| crystal | case | method | remark | result |
|---|---|---|---|---|
| Si-H bond cleavage in Si(GeH₃)F₂-H (a cluster model of SiGe) by F⁻ in aqueous solution | 3 added explicit waters, c(etchant) = 1 mol/L, associative path instead of the lowest path located | PBE0-D3(BJ)/SMD//B3LYP-D4 | this method missed its lab check; rough, as a constrained structure stands in for a saddle | Gibbs energy barrier at 25 °C (largest rise from the reactants or any minimum reached first) 80.2 kJ/mol |
| gaseous GeH(SiH3) | name: hydrido(silyl)germanium | r2SCAN-D4//ωB97X-D3(BJ) | not checked against measurements | adiabatic ionization energy (the cation is rearranged) 7.97 eV; vertical electron affinity 1.66 eV; adiabatic electron affinity 1.79 eV; anion vertical detachment energy 1.85 eV |
| the reaction Hf(N(CH3)2)2(NH2)* + H* → Hf(N(CH3)2)(NH2)* + HN(CH3)2* on Hf/N-terminated HfN(100) | - | harmonic transition-state theory on rev-vdW-DF2 | this method missed its lab check on barriers; the program warned about an electronic state; a lower minimum lies just before the saddle; only an estimate, as no saddle converged | log10 of the forward rate constant in s⁻¹ (200 °C, per site at unit coverages) -3.1; log10 of the forward rate constant in s⁻¹ (300 °C, per site at unit coverages) 0.0; log10 of the forward rate constant in s⁻¹ (400 °C, per site at unit coverages) 2.2 |
| amorphous InGaZnO4 of low density (5.24 g/cm³) | Zn atom (bonded to 5 O at 1.96 to 2.16 Å), defect-free, quenched sample 2 | LAK on r2SCAN geometries | such values missed their lab check; a learned potential made the glass | quadrupole coupling C_Q of ⁶⁷Zn 12.6 MHz |
| Ru(0001)-(2×2) with 0.25 ML of O in hcp sites | surface Ru atom (bonded to O and 9 Ru, and to W of the adsorbate; 1.2 Å below the adsorbate-free surface's top heavy atom) beside reacted WOCl4 (split into Cl3OW (on O and Ru) and Cl (on Ru)), areal coverage of 0.99 per square nanometer | PBEsol ΔSCF on r2SCAN+rVV10 geometries | its lab check passed, but had no case like this; other products may be lower | core-level Ru 3d5/2 binding energy (from the Fermi level, calibrated to one measured line) 280.07 eV; core-level Ru 3d5/2 binding-energy shift (relative to the substrate's own line) 0.08 eV |
| SiHF(ads) → SiH(ads) + F(ads) on Si-terminated PtSi(011) (axes b < a < c) | - | rev-vdW-DF2 | - | F-Si distance in the transition state (breaking bond) 2.25 Å; magnitude of the transition state's imaginary frequency (rigid slab) 109 cm-1; net Bader charge on the adsorbate in the transition state 0.19 e; zero-point correction to the forward barrier -0.04 eV |
| the reaction RhH(PF3)4(g) + 1/2 Si2H6(g) → RhSi(s) + 4 PF3(g) + 2 H2(g) | - | RPBE//rev-vdW-DF2 | this method missed its lab check, putting depositions too far uphill | electronic reaction energy -0.10 eV; reaction free energy with each gas at 1 bar (200 °C) -3.41 eV; reaction free energy with each gas at 1 bar (300 °C) -4.02 eV; reaction free energy with each gas at 1 bar (400 °C) -4.64 eV |
| gas-phase reaction Zr(NHtBu)(NMe2)3 → Zr(NH2)(NMe2)3 + Me2C=CH2 | - | ωB97M-V//PBE0-D3(BJ) | not checked against measurements | reaction enthalpy at 298 K 69.9 kJ/mol; Gibbs energy of reaction at 298 K and 1 bar 10 kJ/mol; Gibbs energy of reaction at 500 K and 1 bar -33 kJ/mol; Gibbs energy of reaction at 700 K and 1 bar -76 kJ/mol |
| a-In–Ga–Zn–O with cation ratio In:Ga:Zn = 2:1:1 | Ga atom (bonded to 5 O at 1.88 to 2.02 Å), pristine structure from quench run 4 | HSE06 on r2SCAN geometries | such values missed their lab check; a learned potential made the glass | quadrupole coupling C_Q of ⁷¹Ga 15.3 MHz |
| substitutional Ni on the Al site at the 52.2° Σ75 (3 4̄ 0)/(2 1̄1 10) asymmetric grain boundary in CsCl-type NiAl | lowest-energy candidate structure, antisites per unit area: 6.5 nm⁻² | DFT-r2SCAN | not checked against measurements; a lower structure may exist; may depend on the cell's size | segregation energy from a substitutional site in bulk NiAl (negative if bound) (mean per antisite atom) -0.49 eV |
| perovskite CaHfO3 | (001) film at +3% biaxial strain, space group P21/m, pseudocubic axes a ≤ b | DFT (LDA) | the same calculation in r2SCAN+rVV10 missed its lab check; r2SCAN+rVV10 missed a lab check of how strain shifts anatase's soft mode | soft-mode frequency along a 96 cm-1; soft-mode frequency along b 56 cm-1; soft-mode frequency along c 159 cm-1; soft-mode share of the ionic permittivity along a 0.38; soft-mode share of the ionic permittivity along b 0.78; soft-mode share of the ionic permittivity along c 0.17 |
| amorphous Si₃N₄ functionalized with NH₂ (4.3/nm²) and NH (4.3/nm²) | etch step (*N)3Si(NH2) + HF(g) + H2O(g) → (*N)3SiF + H2O(g) + NH3(g) (HF replacing NH2, with H2O as the proton's relay), scission of the 1.73 Å bond at the Si with starting Si-N bonds of 1.73, 1.73, 1.79 and 1.79 Å, in-plane cell area 1.16 nm² | r2SCAN+rVV10 | one patch of a glass that a learned potential made; one site of one small amorphous model; the surface is metastable, as it has a lower form | highest occupied level of the slab (before the step, relative to vacuum) -4.52 eV; lowest unoccupied level of the slab (before the step, relative to vacuum) -0.78 eV |